DFT results

We ran rev-vdW-DF2 on TlBiO$_2$ (P4mm, tetragonal) and found that its crystal density is 9.18 g cm⁻³.
When K$_2$TiAt$_6$ (P2$_1$/c, monoclinic) (spin-paired calculation) is calculated with r2SCAN+rVV10, the crystal density is 6.18 g cm⁻³.
We ran r2SCAN+U on Co$_2$PdF$_6$ (P4$_2$/mnm, tetragonal) and found that its crystal density is 5.00 g cm⁻³ and its formation energy ΔE$_{cp}$ relative to the most competing phases is 11 meV atom⁻¹.
We ran r2SCAN+rVV10 on BaLaBr$_5$ (P2$_1$/m, monoclinic) and found that its crystal density is 4.49 g cm⁻³, its formation energy ΔE$_{cp}$ relative to the most competing phases is 95 meV atom⁻¹ and its cohesive energy per atom is 4.30 eV per atom.
When Li$_2$Co$_3$MnO$_6$ (C2/m, monoclinic) is calculated with r2SCAN+U, the crystal density is 5.29 g cm⁻³.
We ran r2SCAN meta-GGA on Cs2LiAsO4 (Cmc21) and found that its crystal density is 4.55 g cm⁻³, its formation energy ΔE$_{cp}$ relative to the most competing phases is -10 meV atom⁻¹ and its cohesive energy per atom is 4.09 eV per atom.
We ran r2SCAN+U on CsCo$_2$F$_7$ (P4/mmm, tetragonal) and found that its crystal density is 4.17 g cm⁻³ and its formation energy ΔE$_{cp}$ relative to the most competing phases is 0 meV atom⁻¹.
When Ni$_{11}$Fe$_4$S$_{16}$ (I$\bar{4}$2m, tetragonal) is calculated with r2SCAN meta-GGA, the crystal density is 4.29 g cm⁻³, the formation energy ΔE$_{cp}$ relative to the most competing phases is 72 meV atom⁻¹, the cohesive energy per atom is 4.21 eV per atom and the DOS(E$_F$) is 0.51 per eV per atom.
When Ca4Ni2CuC5 (C2/m) is calculated with r2SCAN meta-GGA, the crystal density is 3.52 g cm⁻³, the cohesive energy per atom is 5.20 eV per atom and the DOS(E$_F$) is 0.18 per eV per atom.
When Ca4MnTe5 (R-3m) is calculated with r2SCAN meta-GGA, the crystal density is 4.58 g cm⁻³, the formation energy ΔE$_{cp}$ relative to the most competing phases is 36 meV atom⁻¹ and the cohesive energy per atom is 3.91 eV per atom.
When CsRbNaSb (F$\bar{4}$3m, cubic) is calculated with r2SCAN+rVV10, the crystal density is 4.04 g cm⁻³ and the cohesive energy per atom is 1.92 eV per atom.
We ran r2SCAN+U on NiMnO(SO$_4$) (C2/c, monoclinic) and found that its crystal density is 4.04 g cm⁻³.
When Li$_2$MnTeSe (I2$_1$2$_1$2$_1$, orthorhombic) is calculated with r2SCAN meta-GGA, the crystal density is 3.89 g cm⁻³, the formation energy ΔE$_{cp}$ relative to the most competing phases is 46 meV atom⁻¹ and the cohesive energy per atom is 3.28 eV per atom.
When Cs$_2$TiS$_6$ (C2/c, monoclinic) is calculated with r2SCAN+rVV10, the crystal density is 3.29 g cm⁻³ and the cohesive energy per atom is 3.82 eV per atom.
When MgTiMo$_2$O$_6$ (Imm2, orthorhombic) is calculated with r2SCAN meta-GGA, the crystal density is 5.30 g cm⁻³, the formation energy ΔE$_{cp}$ relative to the most competing phases is 280 meV atom⁻¹ and the cohesive energy per atom is 5.76 eV per atom.
We ran r2SCAN+rVV10 on V$_2$NiBeSi$_2$ (P$\bar{4}$m2, tetragonal) and found that its crystal density is 5.41 g cm⁻³, its formation energy ΔE$_{cp}$ relative to the most competing phases is -1 meV atom⁻¹, its cohesive energy per atom is 5.26 eV per atom and its DOS(E$_F$) is 0.16 per eV per atom.
When K3Ag3As2 (R-3m) is calculated with r2SCAN+rVV10, the crystal density is 4.56 g cm⁻³, the formation energy ΔE$_{cp}$ relative to the most competing phases is -31 meV atom⁻¹ and the cohesive energy per atom is 2.72 eV per atom.
When BaMg$_2$Sn$_2$ (P4/nmm, tetragonal) is calculated with r2SCAN meta-GGA, the crystal density is 4.81 g cm⁻³, the formation energy ΔE$_{cp}$ relative to the most competing phases is 11 meV atom⁻¹, the cohesive energy per atom is 2.96 eV per atom and the DOS(E$_F$) is 0.22 per eV per atom.
We ran r2SCAN+U on Na2UF6 (C2/m) and found that its crystal density is 3.02 g cm⁻³ and its formation energy ΔE$_{cp}$ relative to the most competing phases is 134 meV atom⁻¹. Experiment gives Na2UF6 (α, cubic fluorite, Fm-3m) a density of 5.08 g/cm³ (X-ray diffraction).
When Th$_3$SiAs$_2$ (P4/nmm, tetragonal) is calculated with r2SCAN meta-GGA, the crystal density is 8.83 g cm⁻³, the formation energy ΔE$_{cp}$ relative to the most competing phases is 17 meV atom⁻¹, the cohesive energy per atom is 6.03 eV per atom and the DOS(E$_F$) is 0.47 per eV per atom.
We ran r2SCAN meta-GGA on CsNaTe (P4/nmm, tetragonal) and found that its crystal density is 3.86 g cm⁻³, its formation energy ΔE$_{cp}$ relative to the most competing phases is -51 meV atom⁻¹ and its cohesive energy per atom is 2.58 eV per atom.
When NaCu$_4$S$_3$ (R$\bar{3}$m, rhombohedral) is calculated with r2SCAN meta-GGA, the crystal density is 4.85 g cm⁻³, the formation energy ΔE$_{cp}$ relative to the most competing phases is 4 meV atom⁻¹, the cohesive energy per atom is 3.67 eV per atom and the DOS(E$_F$) is 0.49 per eV per atom.
When CeZrAs4 (P4mm) is calculated with r2SCAN meta-GGA, the crystal density is 6.96 g cm⁻³, the cohesive energy per atom is 4.49 eV per atom and the DOS(E$_F$) is 0.449 per eV per atom.
We ran r2SCAN meta-GGA on YbCuAs (P63/mmc) (no spin) and found that its crystal density is 9.05 g cm⁻³, its cohesive energy per atom is 3.89 eV per atom and its DOS(E$_F$) is 0.30 per eV per atom.